Al3Pd2 (P-3m1, no. 164), O at a vacancy of Pd near Pd on Al's site, replacing one 1a Al atom by r²SCAN (remark: probably only metastable against splitting into two defects) -> defect relaxation volume (180-site supercell) -2.1 Å3, nearest defect atom–Al distance 1.80 Å, Bader charge on the O point-defect atom -1.81 e
clean β-Ga2O3(010) surface, reaction Ga(OiPr)3* + 3 H* (on O) → Ga vacancy holding 3 H + Ga(OiPr)3(g) at a top Ga atom (originally bonded to 3 O), A = 1.37 nm² per surface cell by r2SCAN+rVV10 (remark: not checked against measurements; the surface is metastable, as it has a lower form) -> energy cost of releasing the etch product from the surface into the gas phase 5.02 eV
titanium (Ti) (P63/mmc, no. 194), substitutional Zn solute on the Ti site at the (0001) deformation fault (I2) by r²SCAN (remark: this method missed its lab check; this method probably overstates the magnetism) -> Δγ per 1% of sites (dilute random solution estimate) -16.4 mJ/m²
interfacial Ge dangling bond (Si₂Ge back-bonds) at SiO2 on unstrained Si0.5Ge0.5(001), 0.5 Å into the Si0.5Ge0.5 from interface 2, total charge 0, reaction: Ge-H → bare Ge + H on a nearby anion by HISS (remark: one path at one site in one model; the same calculation in HSE06 missed its lab check) -> activation barrier in the forward direction 2.11 eV, reverse energy barrier 0.07 eV, reaction energy 2.04 eV
amorphous In-Ga-Zn-O (In:Ga:Zn = 3:1:1), O atom (bonded to 1 In and 2 Ga; 2.83 Å from the defect) at an O vacancy (charge +2; the missing O was bonded to 2 In and 1 Ga; nearest metals Ga at 1.8 Å, In at 2.0 Å, In at 2.5 Å, In at 3.4 Å and Zn at 3.5 Å) by r²SCAN (remark: such values missed their lab check; a learned potential made the glass; includes a lasting rearrangement of the glass; the sign means little, as η is near 1) -> ¹⁷O C_Q -2.75 MHz, EFG asymmetry parameter η 0.95
monoclinic HfO2(-111), initially bare, with 10.7 HCl per nm² added, recoil ejection of HCl from the surface, 0 K, 1.31 nm² cell, kick of HCl as one unit along the outward surface normal, not covalently bound, Cl 2.95 Å beneath the topmost atom by r²SCAN -> pre-kick Cl-H bond length in the group 1.30 Å, H-Cl distance at its nearest contact with the surface (before the kick) 2.33 Å, group Bader charge q_Bader before recoil -0.02 e, atoms-in-molecules (AIM) charge on the kicked Cl before the impulse -0.41 e
Ni at the (21-31) twin boundary in hcp Ru, substituting for Ru, 3.21 solute atoms per nm² by r2SCAN + Landauer transport (remark: this method missed its lab check on pure metals' clean boundaries; may not be converged) -> excess specific resistance relative to the clean boundary 0.039 fΩ m², RA 0.807 fΩ m², mean reflection coefficient for electrons 55.0 %, areal Landauer conductance 0.6817 ×10¹⁵ S/m²
anatase titanium dioxide (I41/amd, no. 141), N dopant on an O site next to a F dopant on an O site, charge +1, spin 1/2, about Cs symmetry, nucleus: F with 3 Ti at 2.05 to 2.26 Å, part of the defect, 2.54 Å from the atom with the most spin by PBEsol on HSE06 geometries (remark: this charge is never the stable one) -> Voronoi spin population of the atom 0.003 electrons
amorphous In-Zn mixed oxide with a molar In-to-Zn ratio of 1:2, O atom (of a hydroxyl; neighbours Zn at 2.03 Å (which has 5 O), Zn at 2.05 Å (4 O), In at 2.26 Å (6 O); H at 0.969 Å; 0.97 Å from the defect) at interstitial H (charge +1; as a hydroxyl; nearest metals Zn at 2.4 Å, Zn at 2.4 Å, Zn at 2.5 Å, Zn at 2.6 Å and In at 2.8 Å), broadening = 1 eV, energy calibrated to expt. ZnO peak by r2SCAN with half a core hole (remark: not checked against measurements; a learned potential made the glass) -> X-ray absorption cross-section σ at O K-edge peak 1 of 2 0.90 Mb, oxygen K-edge photoabsorption cross section at peak 2 of 2 1.30 Mb
initially clean α-MoO3(010) after 1:2 replacement of oxygen by chlorine (3.1 O nm⁻² replaced), A = 1.29 nm² per surface cell by HSE06//r2SCAN+rVV10 (remark: a rebuilt layer, which a real surface needn't reach; the slab may be too thin) -> highest occupied energy level in the top half of the slab with respect to vacuum -8.88 eV, vacuum-referenced CBM projected on the upper half of the slab -5.87 eV
indium at the asymmetric Σ9 (111)/(-1-15)[1-10] tilt boundary in face-centered cubic copper, 1 solute atom per 1.00 nm² by RPBE (remark: only its sign in r2SCAN was checked against measurements) -> free-surface minus interface segregation energy per solute atom (Rice-Wang, negative = embrittling), with the solute at its as-cleaved surface site -0.46 eV
cristobalite-like germanium diselenide (I-42d, no. 122), Bi dopant on a Se site by r2SCAN+rVV10 with HSE06 band edges (remark: spin-orbit coupling matters here, and is left out; this method missed its lab check) -> ε(+/0) − Ev 1.04 eV, Ec − ε(+/0) 1.34 eV, ε(0/−) − Ev 1.65 eV, Ec − ε(0/−) 0.72 eV